DFT results

Formula & Symmetry & Case & Method & Remark & Defect formation energy [eV] \\
\hline
Mg$_{2}$ZnO$_{3}$ & P-3m1, no. 164 & neutral vacancy on the Zn sublattice (V$_\text{Zn}$), 24-atom supercell under +3% (0001) biaxial strain ({111} of the parent cubic lattice), pure-element chemical potentials & DFT (PBEsol) & - & 5.37 \\
GaAlInN3 & P3m1 & neutral Al-on-Ga antisite, 24-atom cell, from the pure elements & DFT (PBEsol) & - & -2.18 \\
Al$_{6}$As$_{2}$PSb$_{3}$ & P31m, no. 157 & neutral vacancy on the As sublattice (V$_\text{As}$), vs. pure elements, 36 atoms/cell & DFT (PBEsol) & doubtful & 3.21 \\
Cd$_{2}$SiGeAs$_{4}$ & I-4, no. 82 & neutral antisite As on the Cd sublattice (As$_\text{Cd}$) (site 1 of 2), vs. pure elements, 32 atoms/cell & DFT (LDA) & doubtful: it includes the strain energy of another functional's geometry & 1.68 \\
AlPSe$_{4}$ & C2, no. 5 & neutral antisite Se on the P sublattice (Se$_\text{P}$), vs. pure elements, 36 atoms/cell & PET-OMat-S (machine-learned potential) & doubtful: it includes the strain energy of another functional's geometry & 2.05 \\
CaPbTi$_{2}$O$_{6}$ & P4mm, no. 99 & neutral antisite Pb on the Ca sublattice (Pb$_\text{Ca}$), vs. pure elements, 40 atoms/cell & PET-OMat-S (machine-learned potential) & doubtful: it relaxed to a cell whose proportions differ from the given one's by over 8% & 3.73 \\
Mn$_{2}$FeSi & Fm-3m, no. 225 & neutral vacancy on the Si sublattice (V$_\text{Si}$), vs. pure elements, 32 atoms/cell & DFT (PBEsol) & not the ground state & 4.17 \\
Bi$_{2}$Sb$_{2}$S$_{3}$Te$_{3}$ & - & neutral vacancy on the Te sublattice (V$_\text{Te}$) (site 2 of 3) in a sheet, vs. pure elements, 20 atoms/cell & optB88-vdW & doubtful: it includes the strain energy of another functional's geometry & 1.80 \\
AlGaAsSb & Pm, no. 6 & neutral vacancy on the Sb sublattice (V$_\text{Sb}$) (site 2 of 2), vs. pure elements, 32 atoms/cell & MACE-MPA-0 (machine-learned potential) & - & 2.07 \\
phenacite-type Ge$_{3}$N$_{4}$ & - & neutral H at an interstitial site (H$_\text{i}$), 28-atom supercell, N-rich conditions & DFT (LDA) & doubtful: it includes the strain energy of another functional's geometry & 1.75 \\
MgZnO2 & P3m1 & neutral Mg-on-Zn antisite, 36-atom cell, from the pure elements & optB88-vdW & doubtful: it includes the strain energy of another functional's geometry & -2.68 \\
In2AlGaN4 & Pm & neutral Al-on-In antisite (site 2 of 2), 32-atom cell, from the pure elements & DFT (PBE) & - & -3.01 \\